Simulation summary

Formula & Space group & Functional & ΔE vs. I-4 order [meV per atom] \\
\hline
Cu2ZnSnSe4 & Fmm2 & DFT (PBE) & 3.589 \\